Calculated properties

Compound; Space group; System; Method; Remark; Result
In(NO3)3; Cc; substitutional F impurity at the O site, 4a position with (x, y, z) = (0.04, 0.33, 0.81); r²SCAN with HSE06 band edges; -; "unpaired electron count at charge +1 0.00; unpaired electron count at charge 0 1; unpaired electron count at charge -1 0.00"
MgCd4Te5 (magnesium cadmium telluride); I-4m2; Te interstitial; r²SCAN+rVV10 with HSE06 band edges; -; "unpaired electron count at charge +2 0.00; unpaired electron count at charge +1 1; unpaired electron count at charge 0 0.00"
lapieite (CuNiSbS3); -; antisite Cu on the Ni sublattice; r²SCAN with HSE06 band edges; further charges may be stable; "unpaired electron count at charge 0 1; unpaired electron count at charge -1 0.00"
minrecordite CaZn(CO3)2; -; vacancy on the Zn sublattice; r²SCAN with HSE06 band edges; further charges may be stable; "unpaired electron count at charge -1 1; unpaired electron count at charge -2 0.00"